DFT results

1. gas-phase dissociation AlMe(OiPr) → AlMe + OiPr: CCSD(T)//ωB97X-D3(BJ) (remark: not checked against measurements) BDE(0 K) 3.46 eV
2. ZrO<sub>2</sub> (polar orthorhombic Pca2₁) doped with Ca on 3.12% of the cation sublattice and charge-balanced by vacancies on 1.56% of O sites, ε<sub>biax</sub> = -2%, (111) film, one Zr<sub>31</sub>CaO<sub>63</sub> SQS, monodomain, axes: 1 long, 3 along P (P = 0 in fluorite): DFT (LDA) (remark: not checked against measurements) piezoelectric stress constant e33 -2.41 C/m², piezoelectric stress constant e31 -0.57 C/m², piezoelectric stress constant e32 -2.03 C/m², piezoelectric stress constant e15 -0.03 C/m², piezoelectric stress constant e24 0.77 C/m²